Calculated properties

Li3NpSe4 (Fmmm) was studied in DFT-HSE06, where its largest atomic spin magnetic moment equals 2.596 Bohr magnetons.
Fe4 Ni1 Pt3 (Pmmm, orthorhombic) was studied in DFT (LDA), where its average volume per atom equals 12.4 Å^3/atom.
C1 Pb1 Zr3 (Cmcm, orthorhombic) (-1.6% isotropic strain within the (010) plane) was studied in DFT-PBEsol, where its average volume per atom equals 18.9 Å^3/atom.
Within OFR2, Al6 Nb1 Ta1 (Cmmm, orthorhombic) is found to have a DOS near E_F (about ±0.4 eV) of 0.166 states/eV per atom.
Cs1 Na1 S2 Zn1 (C2/c, monoclinic) (uniaxial [100] strain of -3%) was studied in DFT-HSE06, where its m_e* equals 0.27 m_0.
Al4 Ge2 La2 Ni1 (I4/mmm, tetragonal) was studied in vdW-DF-cx, where its DOS near E_F (about ±0.2 eV) equals 0.512 states/eV per atom.
C3 S8 (P-1, triclinic) (4.5 GPa) was studied in r2SCAN+D3(BJ), where its frequency of the lowest Γ-point optical mode (negative values denote imaginary frequencies) equals 57.96 cm^-1.
Fe2 Ni3 Pt1 (P4/mmm, tetragonal) was studied in TM, where its DOS near E_F (about ±0.2 eV) equals 0.966 states/eV per atom, its spin polarization around the Fermi energy equals -56.94 % and its largest atomic spin magnetic moment equals 2.733 Bohr magnetons.
Bi1 Ca1 O6 P1 (P312, trigonal) was studied in DFT-r2SCAN, where its elastic constant C33 equals 129.4 GPa, its elastic constant C44 equals 46.50 GPa, its VRH Poisson's ratio equals 0.290, its v_L (polycrystal) equals 5.871 km/s, its aggregate shear-wave velocity V_S equals 3.194 km/s and its elastic Debye temperature θ_D equals 458.2 K.
Al1 Ni4 (I4/m, tetragonal) was studied in DFT-r2SCAN, where its average volume per atom equals 10.9 Å^3/atom.
In experiments on YSi2 (phase not stated), the band gap is 0 eV (metallic, no gap). Within DFT-HSE06, YSi2 (Fm-3m) is found to have a calculated VBM–CBM gap of 0.00 eV.
Within PET-OMat-S (machine-learned potential), Sc4Ag2CuAl (R-3m) is found to have an average volume per atom of 19.4 Å^3/atom.
Within SCAN, Nb2 Ni3 Pt1 (Pmm2, orthorhombic) is found to have a DOS near E_F (about ±0.2 eV) of 0.665 states/eV per atom.
Within DFT-r2SCAN, O5 Sr2 Y2 (P4/mmm, tetragonal) is found to have a m_e* of 0.39 m_0.
Ge1 H8 (I-4m2, tetragonal) (1 GPa) was studied in mTASK, where its m_e* equals 0.86 m_0.
BaSrCeFeO6 (F-43m) was studied in DFT-PBEsol, where its average volume per atom equals 13.5 Å^3/atom.
Within mBEEF, Ca2NiN2 (I4/mmm) (+2.4% shear strain between [001] and [110]) is found to have a magnetic moment of 0.00 μB per atom.
Within DFT-r2SCAN, In1 Li1 Zr4 (Cmmm, orthorhombic) is found to have a formation energy of -0.12 eV per atom.
Within PBEsol+DMFT, TiCoNi2Ge2 (P4mm) is found to have a largest lasting magnetic moment of any d shell in the paramagnetic regime of 0.682 Bohr magnetons, a highest instantaneous on-site magnetic moment of the d electrons of 1.629 Bohr magnetons and a mass enhancement m*/m of 1.625.
Ga1 La1 O6 Pt1 (P312, trigonal) was studied in DFT-r2SCAN, where its DOS near E_F (about ±0.2 eV) equals 0.884 states/eV per atom.
Mn1 O8 Pt3 (R-3m, rhombohedral) was studied in DFT-HSE06, where its threshold energy for strong absorption (10 per micrometer) equals 3.891 eV, its reflectivity R(λ = 589 nm) equals 21.01 %, its index of refraction at 589 nm equals 2.693, its optical extinction coefficient at a wavelength of 589 nm equals 0.000, its index of refraction at 193 nm equals 2.815 and its optical extinction coefficient at a wavelength of 193 nm equals 2.050.
CV2 (P-3m1) (+1% biaxial strain in the (11-20) plane) was studied in SCAN (remark: doubtful: the average over energy may be far from the value at the Fermi level itself, and can even change the other way), where its DOS near E_F (about ±0.2 eV) equals 0.416 states/eV per atom.
Within DFT-r2SCAN, In2 Rh1 V5 (P-4m2, tetragonal) (under +3% shear between [100] and [001]) is found to have a ⟨d_NN⟩ of 2.513 Å, a shortest bond length from Rh to its first coordination sphere of 2.491 Å and a distance from Rh to its farthest first-shell neighbor of 3.085 Å.
Within DD-r2SCANH, B3 Cs1 S5 (P1, triclinic) is found to have a calculated lowest direct bandgap of 4.508 eV.
Within DFT-HSE06, Ag1 Ba1 Br6 (C2/m, monoclinic) is found to have a calculated VBM–CBM gap of 0.00 eV.
Within PBEsol+SOC, Fe1 Rh4 (R-3m, rhombohedral) is found to have a magnetic moment of 0.52 μB per atom.
Sc2TiBiO6 (R3) was studied in DFT-r2SCAN, where its m_e* equals 2.87 m_0.
Li1 V7 (I4/mmm, tetragonal) was studied in PET-OMAD-S (machine-learned potential), where its formation energy equals 0.20 eV per atom.
Within TASK, Ge1 S7 Sb4 (P-3m1, trigonal) is found to have a calculated VBM–CBM gap of 0.95 eV.
Within MACE-MPA-0 (machine-learned potential), TiV5W2 (I4/mmm) is found to have a frequency of the lowest Γ-point optical mode (negative values denote imaginary frequencies) of 122.7 cm^-1.
skutterudite LaOs₄As₁₂ was studied in PET-OMat-S (machine-learned potential), where its average volume per atom equals 19.0 Å^3/atom.
Measurements on TiC (Fm-3m) find a formation enthalpy of -184.6 kJ/mol (NaCl type, 293 K). Within DFT-PBEsol, rock-salt TiC (Fm-3m) is found to have a formation energy of -0.92 eV per atom.